Formula & Symmetry & Case & Functional & Remark & Result \\
\hline
SnCa$_2$Li$_6$S$_6$ & R$\bar{3}$, No. 148 & - & HSE06 with spin-orbit coupling where it matters, at 300 K & - & density of states effective mass of holes calculated with the HSE06 hybrid functional 9.76 m0 \\
rock-salt PbSe & Fm-3m & - & HSE06 with spin-orbit coupling where it matters, at 300 K & - & density of states effective mass of holes calculated with the HSE06 hybrid functional 0.16 m0 \\
InGe3Te & P63mc & - & HSE06 with spin-orbit coupling where it matters, at 300 K & - & density of states effective mass of holes calculated with the HSE06 hybrid functional 0.51 m0; electron density-of-states effective mass (HSE06) 0.13 m0 \\
macedonite (TiPbO$_3$) & - & - & HSE06 & - & density of states effective mass of holes calculated with the HSE06 hybrid functional 0.94 m0; hole Fermi surface complexity factor (HSE06) 2.2; HSE06 hole effective mass along the lightest direction 0.46 m0; m$_h$* in the heaviest direction (HSE06) 1.03 m0; smallest HSE06-calculated vertical energy distance from the hole band to the next band near the VB edge 2.43 eV; assured p-type complexity factor at the HSE06 level 2.2 \\
ordered Ge$_{0.5}$Si$_{0.5}$As & R3m, No. 160 & - & HSE06 with spin-orbit coupling where it matters, at 300 K & - & density of states effective mass of holes calculated with the HSE06 hybrid functional 0.39 m0 \\
B1 CdO & - & - & HSE06 with spin-orbit coupling where it matters, at 300 K & - & density of states effective mass of holes calculated with the HSE06 hybrid functional 5.32 m0 \\
BeP2 & P21/c & carriers: holes & HSE06 with spin-orbit coupling where it matters, at 300 K & - & density of states effective mass of holes calculated with the HSE06 hybrid functional 1.24 m0 \\
Au3Cr7O12 & P63/mcm & carriers: holes & HSE06 with spin-orbit coupling where it matters, at 300 K & without spin-orbit coupling & density of states effective mass of holes calculated with the HSE06 hybrid functional 4.67 m0 \\
Y3PN4 & R3m & - & HSE06 with spin-orbit coupling where it matters, at 300 K & - & density of states effective mass of holes calculated with the HSE06 hybrid functional 6.08 m0 \\
WIn$_2$N$_4$ & Fd$\bar{3}$m, No. 227 & - & HSE06 with spin-orbit coupling where it matters, at 300 K & - & density of states effective mass of holes calculated with the HSE06 hybrid functional 1.03 m0 \\
B1 PbTe & - & - & HSE06 with spin-orbit coupling where it matters, at 300 K & - & density of states effective mass of holes calculated with the HSE06 hybrid functional 0.19 m0 \\
infinite-layer CuCaO$_2$ & - & - & HSE06 & without spin-orbit coupling & density of states effective mass of holes calculated with the HSE06 hybrid functional 4.59 m0; hole Fermi surface complexity factor (HSE06) 19.5; HSE06 hole effective mass along the lightest direction 0.42 m0; smallest HSE06-calculated vertical energy distance from the hole band to the next band near the VB edge 0.88 eV; assured p-type complexity factor at the HSE06 level 19.5; assured HSE06 hole DOS effective mass 4.59 m0 \\
CdMg$_2$As$_2$ & P$\bar{3}$m1, No. 164 & - & HSE06 with spin-orbit coupling where it matters, at 300 K & - & density of states effective mass of holes calculated with the HSE06 hybrid functional 1.82 m0 \\
Al2BiP & I-42d & - & HSE06 with spin-orbit coupling where it matters, at 300 K & - & density of states effective mass of holes calculated with the HSE06 hybrid functional 0.51 m0 \\
AuRb & Fm$\bar{3}$m, No. 225 & - & HSE06 with spin-orbit coupling where it matters, at 300 K & - & density of states effective mass of holes calculated with the HSE06 hybrid functional 4.02 m0 \\
ordered WAs$_2$Te$_{1.5}$Se$_{0.5}$ & Pm, No. 6 & carriers: holes & HSE06 with spin-orbit coupling where it matters, at 300 K & - & density of states effective mass of holes calculated with the HSE06 hybrid functional 0.79 m0 \\
AlReSi & I4mm, No. 107 & - & HSE06 with spin-orbit coupling where it matters, at 300 K & - & density of states effective mass of holes calculated with the HSE06 hybrid functional 0.58 m0 \\
Ag$_2$S$_3$ & Fdd2, No. 43 & - & HSE06 with spin-orbit coupling where it matters, at 300 K & - & density of states effective mass of holes calculated with the HSE06 hybrid functional 0.63 m0; electron density-of-states effective mass (HSE06) 1.16 m0 \\
ordered GeTe$_{0.75}$Se$_{0.25}$ & P2/c, No. 13 & - & HSE06 with spin-orbit coupling where it matters, at 300 K & - & density of states effective mass of holes calculated with the HSE06 hybrid functional 0.20 m0; electron density-of-states effective mass (HSE06) 0.57 m0 \\
r-BN & R3m, No. 160 & - & HSE06 with spin-orbit coupling where it matters, at 300 K & - & density of states effective mass of holes calculated with the HSE06 hybrid functional 5.85 m0 \\
AuK & Fm$\bar{3}$m, No. 225 & - & HSE06 with spin-orbit coupling where it matters, at 300 K & - & density of states effective mass of holes calculated with the HSE06 hybrid functional 12.21 m0 \\
GeS$_2$ & P4$_2$/nmc, No. 137 & carriers: holes & HSE06 with spin-orbit coupling where it matters, at 300 K & - & density of states effective mass of holes calculated with the HSE06 hybrid functional 8.74 m0 \\
ZnAlAsSe & Pmn21 & - & HSE06 with spin-orbit coupling where it matters, at 300 K & - & density of states effective mass of holes calculated with the HSE06 hybrid functional 0.64 m0 \\
Hf$_2$Fe$_4$PbSr$_4$Ba$_4$O$_{16}$Br$_6$ & Pmna, No. 53 & - & HSE06 with spin-orbit coupling where it matters, at 300 K & without spin-orbit coupling & density of states effective mass of holes calculated with the HSE06 hybrid functional 0.61 m0 \\
FeSbO$_2$F$_2$ & C2/c, No. 15 & - & HSE06 with spin-orbit coupling where it matters, at 300 K & without spin-orbit coupling & density of states effective mass of holes calculated with the HSE06 hybrid functional 3.21 m0 \\
AlMnSi & Fdd2, No. 43 & - & HSE06 with spin-orbit coupling where it matters, at 300 K & without spin-orbit coupling & density of states effective mass of holes calculated with the HSE06 hybrid functional 0.88 m0 \\
ordered W$_{0.5}$Mo$_{0.5}$S$_4$ & P1, No. 1 & carriers: holes & HSE06 with spin-orbit coupling where it matters, at 300 K & - & density of states effective mass of holes calculated with the HSE06 hybrid functional 0.68 m0 \\
chalcopyrite CdSiAs2 & I-42d & carriers: holes & HSE06 with spin-orbit coupling where it matters, at 300 K & - & density of states effective mass of holes calculated with the HSE06 hybrid functional 0.29 m0 \\
NaY2Mg2AsS4 & C2/m & carriers: holes & HSE06 with spin-orbit coupling where it matters, at 300 K & - & density of states effective mass of holes calculated with the HSE06 hybrid functional 0.98 m0 \\
PbCaSe$_2$ & I4$_1$/amd, No. 141 & - & HSE06 & - & density of states effective mass of holes calculated with the HSE06 hybrid functional 1.29 m0; electron density-of-states effective mass (HSE06) 1.21 m0; hole Fermi surface complexity factor (HSE06) 14.1; HSE06 hole effective mass along the lightest direction 0.15 m0; m$_h$* in the heaviest direction (HSE06) 5.73 m0; smallest HSE06-calculated vertical energy distance from the hole band to the next band near the VB edge 0.03 eV \\
Ga$_2$MgN$_2$ & P3m1, No. 156 & - & HSE06 with spin-orbit coupling where it matters, at 300 K & - & density of states effective mass of holes calculated with the HSE06 hybrid functional 6.64 m0 \\
TiRhLiO$_4$ & Imma, No. 74 & - & HSE06 with spin-orbit coupling where it matters, at 300 K & - & density of states effective mass of holes calculated with the HSE06 hybrid functional 1.87 m0 \\